Calculated properties

r2SCAN run on AgCrS2 (space group R3m) finished: Bader volume averaged over Ag sites = 20.8 Å^3, Bader volume averaged over Cr sites = 9.6 Å^3, Bader volume averaged over S sites = 21.5 Å^3